hybrid DFT (HSE06) run on 3C-SiC [F-43m], Zn on Si's site, 3C polytype, charge -1, spin 1/2, about C3v symmetry, nucleus: Si with 4 C at 1.84 to 1.90 Å, 4.93 Å from the atom with the most spin, mean of 3 alike (remark: the isotropic part lacks core polarization) finished: principal ²⁹Si hyperfine value (smallest in size) = -1.30 MHz, principal ²⁹Si hyperfine value (middle in size) = -1.56 MHz, principal ²⁹Si hyperfine value (largest in size) = -5.58 MHz